Calculated properties

Within r²SCAN+rVV10, a film of orthorhombic Sb2S3(100) on cubic Ca3BiN(110) is found to have an interfacial work of separation of 0.70 J/m^2, a minimum distance across the interface d_min of 2.78 Å and an interfacial dipole of 2.36 eV.
Within r²SCAN+rVV10, a film of cubic AlP(110) on tetragonal InGaP2(100) [zincblende (110)], coincidence cell 3 is found to have an interfacial work of separation of 1.22 J/m^2, a closest atomic contact across the interface of 2.23 Å and an interfacial dipole of -0.15 eV.
Within r²SCAN+rVV10, Sn(100) in contact with NaCl(001) (rock salt structure) (remark: this method failed a lab check: a work of adhesion's change between two substrates) is found to have an interfacial work of separation of 0.26 J/m^2, a work of adhesion (capped at twice the metal surface energy) of 0.26 J/m^2 and a θ_c of 125 °.
a film of monoclinic MoTe2(001) on orthorhombic KO(111) was studied in r²SCAN+rVV10 (remark: this method failed a lab check: work of separation), where its interfacial work of separation equals 0.38 J/m^2.
a film of cubic PbSe(111) on rhombohedral Ga2O3(0001) was studied in r²SCAN+rVV10, where its interfacial work of separation equals 0.82 J/m^2, its minimum distance across the interface d_min equals 2.41 Å and its interfacial dipole equals -0.33 eV.
Ir(111) in contact with NiGe(111) (MnP structure) was studied in r²SCAN+rVV10 (remark: this method failed its lab check), where its interfacial work of separation equals 3.65 J/m^2, its work of adhesion (capped at twice the metal surface energy) equals 3.65 J/m^2 and its θ_c equals 75 °.
W(110) in contact with Mo2N(100) (anti-anatase structure) was studied in r²SCAN+rVV10, where its interfacial work of separation equals 4.57 J/m^2, its work of adhesion (capped at twice the metal surface energy) equals 4.57 J/m^2, its θ_c equals 80 ° and its interface distance d_int equals 2.27 Å.
Within r²SCAN+rVV10, a film of hexagonal CdS(11-20) on HfO2(001) [Pbca] is found to have an interfacial work of separation of 0.72 J/m^2, a minimum distance across the interface d_min of 2.19 Å and an interfacial dipole of -0.56 eV.
a film of orthorhombic ZrSi(010) on cubic La2Hf2O7(110) was studied in r²SCAN+rVV10 (remark: this method failed a lab check: work of separation), where its interfacial work of separation equals 0.95 J/m^2.
a film of tetragonal AgInS2(101) on hexagonal WSe2(0001) was studied in r²SCAN+rVV10, where its interfacial work of separation equals 0.27 J/m^2, its minimum distance across the interface d_min equals 3.10 Å and its interfacial dipole equals 0.29 eV.
Within r²SCAN+rVV10, a film of B2 HoHg(110) on cubic ZnS(110) (remark: this method failed a lab check: work of separation) is found to have an interfacial work of separation of 1.83 J/m^2.
Within r²SCAN+rVV10, a film of trigonal MgBr2(0001) on trigonal CaZn2P2(0001) is found to have an interfacial work of separation of 0.29 J/m^2, a minimum distance across the interface d_min of 3.04 Å and an interfacial dipole of -0.90 eV.
Within r²SCAN+rVV10, a film of orthorhombic InGaN2(010) [wurtzite (10-10)] on columbite-type MgNb2O6(100) is found to have an interfacial work of separation of 1.84 J/m^2, a minimum distance across the interface d_min of 1.98 Å and an interfacial dipole of 1.36 eV.
a film of trigonal Ti6O(0001) on hexagonal Sr(0001) was studied in r²SCAN+rVV10, where its interfacial work of separation equals 1.94 J/m^2, its minimum distance across the interface d_min equals 3.15 Å and its work function of Ti6O minus that of Sr equals 2.05 eV.
CuAu(101) in contact with V2C(110) (ζ-Fe2N structure) was studied in r²SCAN+rVV10, where its interfacial work of separation equals 3.42 J/m^2, its work of adhesion (capped at twice the metal surface energy) equals 2.81 J/m^2, its θ_c equals 0 ° and its interface distance d_int equals 1.57 Å.
a film of B3 BeTe(110) on tetragonal MgAs4(100) was studied in r²SCAN+rVV10, where its interfacial work of separation equals 0.57 J/m^2, its minimum distance across the interface d_min equals 2.19 Å and its interfacial dipole equals 0.13 eV.
Within r²SCAN+rVV10, Bi(0001) in contact with WO3(010) (monoclinic tungsten trioxide structure) (remark: this method failed a lab check: a work of adhesion's change between two substrates) is found to have an interfacial work of separation of 0.40 J/m^2, a work of adhesion (capped at twice the metal surface energy) of 0.40 J/m^2 and a θ_c of 73 °.
Pb(001) on SnO2(100) (rutile structure) was studied in r²SCAN+rVV10 (remark: this method failed a lab check: a work of adhesion's change between two substrates), where its interfacial work of separation equals 0.71 J/m^2, its work of adhesion (capped at twice the metal surface energy) equals 0.71 J/m^2 and its θ_c equals 58 °.
a film of anti-ThCr2Si2-type La2BiO2(101) on orthorhombic Mo2C(101) was studied in r²SCAN+rVV10, where its interfacial work of separation equals 2.49 J/m^2, its minimum distance across the interface d_min equals 1.98 Å and its work function of La2BiO2 minus that of Mo2C equals -0.89 eV.
Within r²SCAN+rVV10, a film of trigonal ZrSe2(0001) on half-Heusler YPtSb(110) is found to have an interfacial work of separation of 0.86 J/m^2, a minimum distance across the interface d_min of 2.63 Å and an interfacial dipole of 1.51 eV.
Within r²SCAN+rVV10, a film of hexagonal Hf2S(10-10) on α-Ti2Se(010) is found to have an interfacial work of separation of 3.01 J/m^2, a minimum distance across the interface d_min of 2.47 Å and a work function of Hf2S minus that of Ti2Se of 0.48 eV.
Within r²SCAN+rVV10, a film of rhombohedral RbIO3(11-20) on cubic PbSe(110) is found to have an interfacial work of separation of 0.60 J/m^2, a minimum distance across the interface d_min of 2.88 Å and an interfacial dipole of -0.76 eV.
Within r²SCAN+rVV10, a film of monoclinic BaBiO3(111) on tetragonal InGaSb2(112) [zincblende (110)] is found to have an interfacial work of separation of 1.47 J/m^2, a minimum distance across the interface d_min of 1.83 Å and an interfacial dipole of -0.53 eV.
a film of tetragonal Ta3B2(100) on TaN(10-10) [P-6m2] was studied in r²SCAN+rVV10, where its interfacial work of separation equals 3.50 J/m^2, its minimum distance across the interface d_min equals 1.97 Å and its work function of Ta3B2 minus that of TaN equals -1.14 eV.